First-principles data

Formula; Case; Functional; Remark; Total ionization cross section at an incident electron energy of 70 eV [Å²]; Total ionization cross section at an incident electron energy of 100 eV [Å²]; Total ionization cross section at an incident electron energy of 200 eV [Å²]; Total ionization cross section at an incident electron energy of 500 eV [Å²]; Total ionization cross section at an incident electron energy of 1000 eV [Å²]
gaseous WO2(NH2); name: amidodioxotungsten; binary-encounter-Bethe (BEB) theory on G0W0 levels//ωB97X-D3(BJ); not checked against measurements; 10.5; 10.5; 8.80; 5.40; 3.33
gaseous NiH2; name: nickel dihydride; binary-encounter-Bethe (BEB) theory on G0W0 levels//ωB97X-D3(BJ); "not checked against measurements; a ground state's spin is unsure"; 4.32; 4.45; 4.06; 2.80; 1.84
gaseous NbFCl; name: chlorofluoroniobium; binary-encounter-Bethe (BEB) theory on G0W0 levels//ωB97X-D3(BJ); not checked against measurements; 9.88; 9.64; 7.75; 4.63; 2.83
gaseous GeEt4; name: tetraethylgermane; binary-encounter-Bethe (BEB) theory on G0W0 levels//ωB97X-D3(BJ); not checked against measurements; 28.7; 27.5; 21.3; 12.2; 7.33